Calculated properties

At the hybrid DFT (HSE06) level, Li4BeN2 [R-3m] shows an energy of formation of -0.62 eV/atom.
According to r2SCAN0, cotunnite-type BaF₂ has an energy of formation of -4.25 eV/atom. As measured, BaF2 (Fm-3m) has a formation enthalpy of -287.9 kcal/mol, or -4.162 eV/atom (298 K).
According to DFT (r2SCAN), NiHgF₆ [R3̄] has an energy of formation of -1.70 eV/atom.
At the DFT (PBE) level, Ag₃TlSe₂ [P3̄m1] shows an energy of formation of -0.16 eV/atom. Measurements on Ag3TlSe2 (phase not stated) find a formation enthalpy of -116.8 kJ/mol (298 K, EMF).